Computed values

Si adlayer on the Mo(111) surface (1.2 nm² cell) was studied in r2SCAN+rVV10//rev-vdW-DF2, where its average formation energy per adsorbate at a coverage of 17.5 nm⁻², relative to gas-phase SiH4 and H2 equals -0.91 eV.
Within r2SCAN+rVV10, the reaction TiCl4 → TiCl2* + Cl* + Cl* (in which further bonds part too) on clean W(110) (1.13 nm² cell) (remark: not checked against measurements; other bonds change too) is found to have an energy of the adsorbed products relative to the separated reactants, with surface annealing of -4.19 eV.
Within HSE06 on r2SCAN+rVV10 geometries, an unsupported (110) nanosheet comprising 8 cationic layers of t-HfO2 (P42/nmc) (indexed on a 3.6 × 3.6 × 5.2 Å cell, with 2 × (O replaced by 2 F) on each face per 26 Å² cell) (remark: not checked against measurements) is found to have a bulk energy of the parent phase with respect to monoclinic P21/c bulk of 154.7 meV per cation.
The reaction O-H* + ZrCl4 → O-ZrCl3* + HCl (first ligand exchange) on Ge(100)-(2×1):OH,H with one OH and one H per dimer and the OH groups aligned along one side of the row (1.28 nm² cell) was studied in r2SCAN+rVV10, where its ΔZPE‡ (transition state minus adsorbed state) equals -0.12 eV, its ZPE correction to the apparent activation barrier, measured from the separated reactants equals -0.07 eV, its zero-point energy correction to the adsorption energy before reaction equals 0.05 eV and its difference in zero-point energy between the separated products and the separated reactants (products minus reactants) equals -0.08 eV.
interstitial O in amorphous In-Ga-Zn-O with an In:Ga:Zn atomic ratio of 1:1:2 (at a site where it rests at charge 0 as a peroxide ion, with O bonded to Zn at 1.98 Å, In at 2.30 Å, In at 2.33 Å, and O bonded to Zn at 2.05 Å, Zn at 2.30 Å, Fermi level at the conduction band minimum, against ½O2) was studied in DFT-r2SCAN (remark: a learned potential made the glass; not checked against measurements, and a related check on crystals missed; a single hole may be bound too weakly; one site in one model), where its formation energy in charge state -1 equals -0.66 eV.
Within r2SCAN ΔSCF on r2SCAN+rVV10 geometries, a Cl atom (in a molecule with no bond to the surface; bonded to Si; accepting 2 H bonds from O) of intact adsorbed SiMe3Cl on amorphous SiO2 bearing 4.1 OH groups per square nanometer (coverage 0.69 per nm²) (remark: its lab check passed, but had no case like this; one small patch, and a learned potential made the glass; the surface is metastable, as it has a lower form) is found to have a binding energy E_b of the chlorine 2p3/2 level with respect to the vacuum level of the surface without adsorbates (calibrated to one measured line) of 205.44 eV.
Within RPBE//rev-vdW-DF2, PF2O(ads) → PFO(ads) + F(ads) on the Ir(111) surface (remark: not checked against measurements) is found to have a Δ_rE for separately adsorbed species of 0.72 eV.
Substitutional platinum on the hafnium site (PtHf) in ordered Hf0.5Zr0.5O2 in Pc, #7 (net spin 0 μB at charge -2 and 1 μB at charge -3, in a metastable form at charge -2) was studied in DFT-HSE06 (remark: it has rearranged away from the named sites; one charge is never the lowest (negative U); the host also self-traps holes; such energies were too low in their lab check), where its vertical PL energy, valence band hole captured by the defect at q = -3 equals 2.36 eV.
The reaction MoCl5 → MoCl4* + Cl* on Cu2O(100) with 5.6 bridging OH per nm² (a model of copper's native oxide) (1.43 nm² cell, gas at 10 Pa) was studied in transition-state theory on rev-vdW-DF2//r2SCAN+rVV10 (remark: this method missed its lab check on sticking probabilities; a lower path may exist; a spin crossing wasn't calculated; an electron probably moves on adsorption; includes a rearrangement of the surface; the product can fall back, so it assumes a further step that takes 1 s; the product is barely a minimum; with estimated vibrations), where its log10 of the net turnover frequency in s⁻¹ at 150 °C, neglecting competing reactions equals -4.9, its log10 of the net turnover frequency in s⁻¹ at 250 °C, neglecting competing reactions equals -4.0, its log10 of the net turnover frequency in s⁻¹ at 350 °C, neglecting competing reactions equals -3.4 and its log10 of the net turnover frequency in s⁻¹ at 450 °C, neglecting competing reactions equals -4.1.
An O atom (bonded to 2 In and 2 Ga; 3.50 Å from the defect) at an O vacancy (charge 0; the missing O was bonded to 2 In, 1 Ga and 1 Zn; nearest metals In at 1.9 Å, In at 2.2 Å, Ga at 2.4 Å, Zn at 3.0 Å and Zn at 3.4 Å) in amorphous In-Ga-Zn oxide (In:Ga:Zn = 2:1:3) was studied in DFT-r2SCAN (remark: not checked against measurements; a learned potential made the glass; includes a lasting rearrangement of the glass; with the core hole its sign may differ), where its O 1s binding energy shift without final-state effects, relative to the O average in the defect-free film equals -0.22 eV and its initial-state chemical shift of the O 1s XPS binding energy from the same atom's defect-free value equals -0.01 eV.
Re2C in P6_3/mmc, #194 was studied in LAK (remark: not checked against measurements), where its G/A (ballistic) across (0001) equals 0.886 ×10¹⁵ S/m², its G/A (ballistic) across (10-10) equals 0.497 ×10¹⁵ S/m², its G/A (ballistic) across (11-20) equals 0.495 ×10¹⁵ S/m², its G/A (ballistic) across (10-11) equals 0.556 ×10¹⁵ S/m² and its orientation-averaged ballistic conductance per unit area equals 0.671 ×10¹⁵ S/m².
the 5-cation-layer CeO2(110) slab (fluorite, Fm-3m) in vacuum (bare) was studied in r2SCAN+rVV10 (remark: not checked against measurements), where its ECoN in cation layer 1 from the surface (mean of both sides) equals 5.9, its ECoN in cation layer 2 from the surface (mean of both sides) equals 7.9 and its ECoN in cation layer 3 from the surface (mean of both sides) equals 8.0.